DFT results

r²SCAN gives the (112) tetragonal palladium gallium antimonide Pd6GaSb surface (No. 123) a vacuum work function of 4.7 eV.
r²SCAN gives the (110) surface of Mn2Ga5 (P4/mbm) a vacuum work function of 4.4 eV.
r²SCAN+rVV10 predicts that the (211) tetragonal lanthanum indium germanide La2InGe2 surface (No. 127) has a vacuum work function of 3.5 eV.
r²SCAN predicts that the (011) orthorhombic rhodium arsenide RhAs surface (No. 62) has a vacuum work function of 4.9 eV.
r²SCAN gives the (11-20) trigonal Mn2Au2OS3 surface (No. 156) a vacuum work function of 5.2 eV.
r²SCAN gives the (111) tetragonal Hf-Mn-Ir compound Hf2MnIr surface (No. 123) (nonmagnetic calculation) a vacuum work function of 4.3 eV.
r²SCAN gives the (01-12) rhombohedral Ti-Nb-Ru compound Ti3Nb2Ru2 surface (No. 166) a vacuum work function of 3.4 eV.
r²SCAN gives the (10-10) surface of La5NiBi3 (P-62m) a vacuum work function of 3.6 eV.